Simulation summary

formula, system, theory, remark, result
threefold-coordinated Si atom (O_3≡Si•) near the interface of SiO2 on Si(001) (model 2), "2.6 Å into the amorphous SiO2 from interface 1, total charge 0, reaction: Si-H + H2O → Si-OH + H2", HSE06 + transition-state theory with a kT/h prefactor, one path at one site in one model; not checked against measurements, base-10 logarithm of the zero-point-corrected forward rate in s⁻¹ at 125 °C -9.2; base-10 logarithm of the zero-point-corrected forward rate in s⁻¹ at 400 °C 0.0
bare Cu(111), "reaction HfCp(NMe2)3 → C11H22HfN3* + H* (by C-H scission; HfCp(NMe2)3 = (cyclopentadienyl)tris(dimethylamido)hafnium) at a full inhibitor layer of pivalic acid (bound by tBuCOOH → C5H9O2* + ½ H2; 3.4 per nm²), less one molecule per cell,, 1.48 nm² cell", optB88-vdW//r²SCAN+rVV10, "not checked against measurements; an unconfirmed saddle; the inhibitors move aside, over an unknown barrier", "ETS relative to the separated reactants 0.37 eV; energy barrier with respect to the adsorbed state 1.76 eV; TS energy on the inhibited surface relative to that on the uninhibited surface, each at its best site 0.90 eV"
"single Rh adatom at a B-type step on Rh(111) with 50% Co in the edge row, at every other site", -, RPBE, the added element's arrangement is assumed, energy change on moving from the terrace to the foot of the step -0.758 eV
the gas-phase reaction CH3NCH2 → CH2NCH2 + H, -, a collision-limit estimate on PBE0-D3(BJ) with Lindemann falloff, not checked against measurements, log10 of the upper-bound first-order rate constant (s⁻¹) at 300 °C under 100 Pa of N2 -15.4
clean (100)-oriented TiN surface, "reaction Mo(PhEt)2 → C16H19Mo* + H* (by C-H scission, on the surface's metal atoms; Mo(PhEt)2 = bis(ethylbenzene)molybdenum), surface cell area 1.16 nm², p = 10 Pa", transition-state theory on optB88-vdW//r²SCAN+rVV10, r2SCAN+rVV10 missed its lab check on sticking probabilities; a structure isn't fully relaxed; assumes that the H is carried off; crowded by its periodic images, "log10 of the net rate per site in s⁻¹ at 150 °C, ignoring competing reactions -0.4; log10 of the net rate per site in s⁻¹ at 250 °C, ignoring competing reactions 0.1; log10 of the net rate per site in s⁻¹ at 350 °C, ignoring competing reactions -0.2; log10 of the net rate per site in s⁻¹ at 450 °C, ignoring competing reactions -0.4"
amorphous Al2O3 with 7.2 OH/nm², "reaction O-H* + MoCl5 → O-MoCl4* + HCl at a full inhibitor layer of methanesulfonic acid (bound by MeSO3H + OH* → CH3SO3* + H2O; 3.6 per nm²), slab cell with a surface area of 1.11 nm²", r²SCAN+rVV10, "a surface atom is drawn up, over an unknown barrier; an unconfirmed saddle; one patch of a glass that a learned potential made; other bonds change too; the slab has a lower form", Bader net atomic charge of the reacting O at the saddle point -1.15 e; Bader net atomic charge of the reacting H at the saddle point 0.51 e; Bader net atomic charge of the reacting Mo at the saddle point 2.21 e; Bader net atomic charge of the reacting Cl at the saddle point -0.55 e
cubic diamond (carbon), "NV center (N_C–V_C), charge -1, spin 1, about C3v symmetry, nucleus: C with 4 C at 1.50 to 1.56 Å, 1.5 Å from the atom with the most spin, mean of 6 alike", r²SCAN on HSE06 geometries, -, Voronoi spin population of the atom 0.001 electrons
"amorphous Si3N4 film surface with NH2 and NH site densities of 4.3 and 4.3 nm⁻², respectively", "tricarbonyl(trimethylenemethane)ruthenium adsorbed on a full inhibitor layer of benzenethiol (bound by PhSH + NH2* → C6H5S* + NH3; 3.4 per nm²), surface cell area 1.16 nm², p = 10 Pa", transition-state theory on optB88-vdW//r²SCAN+rVV10, not checked against measurements; one patch of a glass that a learned potential made; the slab has a lower form; with estimated vibrations, "log10 of the equilibrium fractional coverage of the molecular (non-dissociated) precursor state at 250 °C, ignoring its reactions -8.3"